{"formula": "3C-SiC", "sg": "F-43m, no. 216", "case": "silicon–carbon divacancy (VSi–VC), in its lowest form at each charge", "xc": "HSE", "remark": "not checked against measurements", "lowest eigenvalue of the elastic dipole tensor in charge state 0 (positive for lattice expansion) [eV]": -5.9, "middle principal value of the elastic dipole tensor Pij at q = 0 (positive = expands the crystal) [eV]": -5.9, "P1 in the 0 charge state (elastic dipole principal values ordered P1 ≥ P2 ≥ P3, positive for dilatation of the crystal) [eV]": 5.2}
{"formula": "surface-bound CHC on the (0001) facet of ruthenium", "case": "1.02 nm² cell", "xc": "rev-vdW-DF2", "WF at 4.9 per nm² [eV]": 4.34, "Bader net charge per adsorbed species (mean) at 4.9/nm² [e]": -0.70, "WF at 5.9 per nm² [eV]": 4.15, "Bader net charge per adsorbed species (mean) at 5.9/nm² [e]": -0.67, "WF at 6.9 per nm² [eV]": 4.04, "Bader net charge per adsorbed species (mean) at 6.9/nm² [e]": -0.64}
{"formula": "C", "sg": "Fd-3m", "case": "Ga migration by the interstitial mechanism, path: the lowest for long-range travel along one line, charge +1", "xc": "HSE", "E_mig [eV]": 3.37}
{"formula": "the reaction SiFI2* → SiFI* + I* on Si-terminated TaSi2(10-12)", "xc": "rev-vdW-DF2", "remark": "not checked against measurements; the surface itself rearranges", "reaction energy for separately adsorbed reactants and products [eV]": -0.34}
{"formula": "β-Si3N4(0001) with 6.0 OH and 6.0 NH per nm²", "case": "reaction O-H* + HfCp(OMe)3 → O-Hf(C5H5)(OMe)2* + MeOH (HfCp(OMe)3 = (cyclopentadienyl)trimethoxohafnium), 1.50 nm² cell", "xc": "optB88-vdW//r2SCAN+rVV10", "remark": "r2SCAN+rVV10 missed its lab check on barriers; the slab has a lower form", "surface reaction barrier starting from the adsorbed state [eV]": 0.30, "saddle-point energy relative to the isolated reactants [eV]": -1.04}
{"formula": "Ge(111), with one H on each top Ge atom", "case": "etch step (*Ge)2GeF2 + HF(g) → (*Ge)GeF3 + *GeH (HF breaking the Ge-Ge back bond; once the site has reacted with 1 HF), 1.25 nm² cell", "xc": "transition-state theory on HSE06-D3(BJ)//r2SCAN+rVV10 with a ωB97M-V cluster correction", "remark": "r2SCAN+rVV10 missed its lab check on barriers", "log base 10 of the number of barrier crossings per second per open site from the gas at 25 °C and 1 Torr": -21.9, "log base 10 of the number of barrier crossings per second per open site from the gas at 250 °C and 1 Torr": -11.3, "log base 10 of the number of barrier crossings per second per open site from the gas at 600 °C and 1 Torr": -5.5, "log10 of the rate constant in s⁻¹ for reaction from the adsorbed state at 25 °C": -18.3, "log10 of the rate constant in s⁻¹ for reaction from the adsorbed state at 250 °C": -5.2, "log10 of the rate constant in s⁻¹ for reaction from the adsorbed state at 600 °C": 1.7}
{"formula": "zincblende GaAs", "sg": "F-43m, no. 216", "case": "vacancy–Si complex (VGa–SiAs), charge -2, atom: Si with 3 Ga at 2.40 Å, part of the defect", "xc": "r²SCAN", "QTAIM atomic charge of Si in the ground state [e]": 0.00}
{"formula": "aqueous equilibrium [PbCl3]⁻ + Cl⁻ + H2O ⇌ [PbCl4(H2O)]²⁻", "xc": "LC-ωPBE-D3(BJ)/SMD//B3LYP-D4 with no outer waters", "remark": "the same calculation in ωB97M-V/SMD missed its lab check; the method's mean absolute error on like measurements is 8.8 log units", "log10 K_assoc at T = 25 °C": -5.7}
{"formula": "Mo(110), with half a layer of O in threefold hollows (2×1)", "case": "one impact of a neutral 25 eV Ar atom, incident along the normal, aimed at a point 0.1 Å from the highest Mo atom, on a line that passes 1.77 Å from O 1.1 Å above the top and 1.78 Å from O 1.1 Å above the top, slab at 0 K", "xc": "r2SCAN molecular dynamics", "remark": "not checked against measurements; one trajectory, not a mean", "Ar kinetic energy after reflection [eV]": 8.24, "final-to-initial energy ratio of scattered Ar [%]": 32.9, "off-normal exit angle of the reflected Ar projectile [deg]": 40, "θ_scat of reflected Ar (measured from the incident direction) [deg]": 140}
{"formula": "dicobalt hexacarbonyl tert-butylacetylene adsorbed on α-cristobalite SiO2(101) with 2.4 OSiMe3 and 2.4 OH per nm²", "case": "coverage 0.61 per nm², intact", "xc": "RPBE-D3//r2SCAN+rVV10", "remark": "not checked against measurements; one of several forms of this termination", "electronic adsorption energy ΔE_ads, exothermic negative [eV]": -0.61}
{"formula": "amorphous InGaZnO4 of low density (5.24 g/cm³)", "case": "Ga atom (bonded to 4 O; 3.21 Å from the defect) at interstitial H (charge +1; as a hydroxyl; nearest metals Zn at 2.5 Å, In at 2.7 Å, Ga at 3.2 Å, Ga at 3.4 Å and Zn at 3.5 Å)", "xc": "HSE06 on r2SCAN geometries", "remark": "such values missed their lab check; a learned potential made the glass", "quadrupole interaction constant C_Q of the ⁷¹Ga nucleus [MHz]": -12.7}
{"formula": "gaseous Ag(dmae)⁻", "case": "doublet, rearranged, anion of: (2-dimethylaminoethoxo)silver", "xc": "ωB97X-D3(BJ)", "vibrational zero-point energy [eV]": 3.868}
{"formula": "perovskite CdSnO3", "case": "stress-free, space group Pnma", "xc": "GGA-PBEsol", "remark": "not checked against measurements", "frequency of the lowest optical mode at Γ in the 20-atom cell without LO-TO splitting [cm-1]": 38, "frequency of the hardest optical Γ mode in the 20-atom cell with no LO-TO correction [cm-1]": 680}
{"formula": "FSO3H → OSFO2 + H (gas phase)", "case": "parent molecule: fluorosulfonic acid", "xc": "ωB97M-V//ωB97X-D3(BJ)", "remark": "not checked against measurements", "bond cleavage energy at 0 K [eV]": 4.69}
{"formula": "T-phase (P42/nmc) ZrO2 (110) film with 6 layers of metal ions and vacuum on both sides", "case": "indexed on a 3.6 × 3.6 × 5.2 Å cell, 1×2 cell, bare, held to its symmetry", "xc": "r2SCAN on r2SCAN+rVV10 geometries", "remark": "not checked against measurements", "E(parent bulk) − E(monoclinic P21/c bulk) [meV per cation]": 79.8}
{"formula": "F at a subsurface interstitial site of the Al/Sc-terminated Al3Sc(111) surface", "case": "the most weakly bound atom of an adsorbed layer of 10.3 F atoms/nm² (9 per cell), with the others left on the surface, most stable site 2.15 to 4.3 Å deep", "xc": "rev-vdW-DF2", "maximum host displacement Δr_max due to all F atoms in the cell [Å]": 0.45, "substrate deformation energy per supercell caused by all its F atoms [eV]": 2.09}
{"formula": "diamond cubic Si", "sg": "Fd-3m, no. 227", "case": "C–As complex (C_i–As_Si), charge 0, spin 1/2, about Cs symmetry, nucleus: Si with 1 C at 1.85 Å and 3 Si at 2.35 to 2.44 Å, 1.85 Å from the atom with the most spin", "xc": "PBEsol on HSE06 geometries", "remark": "sensitive to the k-mesh", "Voronoi atomic spin population ρ [electrons]": 0.018}
{"formula": "the reaction CHCO* → CCO* + H* on Cu(111)", "xc": "harmonic transition-state theory on RPBE//rev-vdW-DF2", "log10 k_fwd (s⁻¹) at 200 °C": 4.3, "log10 k_fwd (s⁻¹) at 300 °C": 5.8, "log10 k_fwd (s⁻¹) at 400 °C": 6.9, "log10 of the reverse rate coefficient in s⁻¹ per surface site at 300 °C, for unit coverages of the reacting species": 5.7}
{"formula": "a free-standing (110) film of 3 cation layers cut from rutile (P42/mnm) GeO2", "case": "bare", "xc": "r2SCAN+rVV10", "remark": "not checked against measurements", "average cation Bader charge in cation layer 1 from the surface (averaged over both surfaces) [e]": 2.51, "average cation Bader charge in cation layer 2 from the surface (averaged over both surfaces) [e]": 2.59}
{"formula": "wurtzite GaN", "sg": "P63mc", "case": "As on Ga's site, net spin 0 μB at charge +2 and 1 μB at charge +1", "xc": "HSE", "remark": "one charge is never the lowest (negative U); from an extrapolated curve; such values missed their lab check", "relaxation energy in charge state +1, from the equilibrium geometry of charge state +2 [eV]": 0.84, "electron–phonon coupling strength (Huang–Rhys factor) in charge state +1, from the geometry of charge state +2": 19}
{"formula": "tetragonal (P42/nmc) ZrO2 with Ce on 6.25% of the cation sites, the dopants occupying adjacent cation planes in turn, normal to the b axis of the polar phase", "case": "stress-free, Zr30Ce2O64 cell", "xc": "LDA", "short lattice constant of the pseudocubic cell [Å]": 5.053, "second-longest pseudocubic lattice parameter [Å]": 5.054, "max(apc, bpc, cpc) [Å]": 5.125}
{"formula": "an isolated pair of neutral F and K atoms", "case": "lowest electronic state found, relative to the separate atoms", "xc": "scalar-relativistic Hartree-Fock", "remark": "not checked against measurements", "E_int at R = 1.5 Å [eV]": 3.092, "E_int at R = 1.6 Å [eV]": 0.791, "E_int at R = 1.8 Å [eV]": -1.826}
{"formula": "crystalline InGaZnO4 (R3m) at a substitutional Si doping level of 1.4×10²¹/cm³ (In-site fraction 11.1%)", "case": "crystal with Ga and Zn in separate layers, periodic array of neutral dopants, at the undoped r2SCAN lattice, no spin-orbit coupling", "xc": "HSE06 on r2SCAN geometries", "remark": "not checked against measurements", "doping-induced valence band edge shift (aligned at the host cores) [eV]": 0.030, "spectral weight retained by the valence band edge [%]": 95, "Si contribution to the valence band maximum [%]": 0.0, "change in CBM energy due to doping, with the host atom cores as reference [eV]": -0.246, "spectral weight retained by the conduction band edge [%]": 97, "Si character at the bottom of the conduction band [%]": 1.7}
{"formula": "zincblende BAs", "case": "H–As complex (H_i–As_B), in its lowest form at each charge", "xc": "DD-r2SCAN", "remark": "not checked against measurements", "lowest eigenvalue of the elastic dipole tensor in charge state -1, with the Fermi level at the VBM (positive for lattice expansion) [eV]": 17.6, "elastic dipole tensor, middle principal component, q = -1, EF at VBM, positive if the defect expands the lattice [eV]": 19.1, "largest principal value of the elastic dipole tensor in charge state -1 with the Fermi level at the VBM (positive for lattice expansion) [eV]": 19.1}
{"formula": "amorphous mixed oxide of indium, gallium and zinc in the atomic proportions 1:1:2", "case": "O atom (bonded to 1 In, 1 Ga and 1 Zn; 3.01 Å from the defect) at an O vacancy (charge 0; the missing O was bonded to 1 In, 1 Ga and 2 Zn; nearest metals Zn at 1.6 Å, Zn at 1.7 Å, In at 2.1 Å, Ga at 2.9 Å and Ga at 3.7 Å)", "xc": "HSE06 on r2SCAN geometries", "remark": "such values missed their lab check; a learned potential made the glass; includes a lasting rearrangement of the glass", "nuclear quadrupole coupling constant C_Q of ¹⁷O [MHz]": 4.67}
{"formula": "surface step CH3NH(ads) → CH3(ads) + NH(ads) on CsCl-structured RuSi(110) with mixed Ru/Si termination", "xc": "r2SCAN+rVV10//rev-vdW-DF2", "remark": "the same calculation in rev-vdW-DF2 missed its lab check", "activation barrier relative to the adsorbed reactant [eV]": 1.71}
{"formula": "amorphous mixed oxide of indium, gallium and zinc in the atomic proportions 5:1:6", "case": "O atom (bonded to 2 In and 2 Zn; 2.83 Å from the defect) at interstitial H (charge -1; as a hydroxyl; nearest metals Zn at 2.4 Å, Zn at 2.5 Å, In at 2.6 Å, In at 2.6 Å and In at 3.1 Å)", "xc": "LAK on r2SCAN geometries", "remark": "such values missed their lab check; a learned potential made the glass; it may ionize in a larger cell; metals trap two of the electrons, and in HSE06 such forms are almost never as stable as charge +1; includes a lasting rearrangement of the glass", "nuclear quadrupole coupling constant C_Q of ¹⁷O [MHz]": -3.48}
{"formula": "an O vacancy with added N near the interface of amorphous HfO2 on amorphous In3GaZn2O8", "case": "0.1 Å into the amorphous HfO2 from interface 1", "xc": "HISS", "remark": "one site in one model; a lower structure may be missing; includes a wider rearrangement of the stack; not checked against measurements", "detachment energy of nitrogen as a free atom when the Fermi level lies at the valence band edge of amorphous In3GaZn2O8 [eV]": 5.67, "binding energy with respect to atomic N (positive = exothermic binding) at EF = EV + Eg/2 of amorphous In3GaZn2O8 [eV]": 2.49}
{"formula": "amorphous In-Ga-Zn oxide (In:Ga:Zn = 3:1:1)", "case": "O atom (of a hydroxyl; neighbours Ga at 2.04 Å (which has 5 O), In at 2.28 Å (5 O), In at 2.34 Å (6 O); H at 0.979 Å; 0.98 Å from the defect) at interstitial H (charge +1; as a hydroxyl; nearest metals Ga at 2.5 Å, Zn at 2.6 Å, In at 2.7 Å, In at 2.9 Å and In at 3.1 Å)", "xc": "r2SCAN with a full core hole", "remark": "such values missed their lab check; a learned potential made the glass", "change in oxygen K-edge X-ray absorption onset energy from that of the same atom without the defect [eV]": 1.92, "O K-edge XAS centroid shift vs. the same atom in the defect-free structure [eV]": 0.80}
{"formula": "oxygen vacancy in amorphous In–Ga–Zn–O (In:Ga:Zn = 1:3:2)", "case": "168-atom sample no. 1, Fermi level at the conduction band minimum, against ½O2", "xc": "DD-PBE0", "remark": "a learned potential made the glass; not checked against measurements; corrected for the glass's own relaxation", "formation energy at the most stable site in charge state +2 [eV]": 3.58}
{"formula": "bare RuAl(110)", "case": "surface Ru atom (bonded to 2 H, 6 Al and 4 Ru; 0.1 Å above the adsorbate-free surface's top heavy atom; one of 3 alike) beside reacted trisilylamine (split into H4NSi3 (on Al and Ru) and 5 × H (on Ru)), coverage 1.00 per nm²", "xc": "r2SCAN+rVV10", "remark": "other products may be lower", "min. Ru-H bond distance [Å]": 1.83, "maximum bond distance r_max(Ru–H) [Å]": 1.84, "min. Ru-Al bond distance [Å]": 2.56, "maximum bond distance r_max(Ru–Al) [Å]": 2.65, "smallest bond length d(Ru–Ru) [Å]": 2.84, "longest Ru–Ru bond [Å]": 3.06}
{"formula": "nitrogen-on-oxygen substitutional defect in amorphous indium-gallium-zinc oxide (In:Ga:Zn molar ratio of 3:2:1)", "case": "at an O site originally bonded to Ga at 1.88 Å, Ga at 1.89 Å, In at 2.25 Å, In at 2.29 Å, Fermi level at the conduction band minimum, against ½N2 and ½O2", "xc": "HISS", "remark": "a learned potential made the glass; not checked against measurements, and a related check on crystals missed; a single hole may be bound too weakly; one site in one model", "charged-state formation energy (q = 0) [eV]": 5.04}